DFT results

amorphous Ti2Y2O7 on Ge7Sn; r2SCAN with hybrid band edges (remark: a learned potential made the glass; this method failed its lab check); conduction band offset of Ti2Y2O7 with respect to Ge7Sn: 2.305 eV; valence band offset of Ge7Sn with respect to Ti2Y2O7: 2.897 eV
ZrSiO4(110)/CdZnTe2(112) [zincblende (110)] heterojunction; r2SCAN+rVV10 with HSE06 band edges; valence band offset of ZrSiO4 with respect to CdZnTe2: -3.54 eV; conduction band offset of ZrSiO4 with respect to CdZnTe2: 1.42 eV
rhombohedral LaAlO3(11-20)/PbS(110) heterojunction; r2SCAN+rVV10 with HSE06 band edges; valence band offset of LaAlO3 with respect to PbS: -2.49 eV
CsICl2(11-20) covered by ScAs(100); r2SCAN+rVV10; shortest interfacial contact distance: 2.40 Å; interfacial dipole: -0.04 eV
BaO(100)/AlInAs2(001) [zincblende (100)] heterojunction; r2SCAN+rVV10 with HSE06 band edges; valence band offset of BaO with respect to AlInAs2: -1.37 eV; conduction band offset of BaO with respect to AlInAs2: 0.46 eV
VNi2Ga/Ge(111) metal-semiconductor junction; r2SCAN; interface energy: 0.35 J m⁻²
interface between crystalline Zr3AlN4 and amorphous ZrO2; r2SCAN with HSE06 band edges (remark: a learned potential made the glass; doubtful); φBp: 2.709 eV
Ni3Ge(111)/TeO2(101); r2SCAN+rVV10 with HSE06 band edges (remark: this method failed a lab check: a barrier's change between two metals on one substrate); φBn: 1.66 eV; φBp: 2.47 eV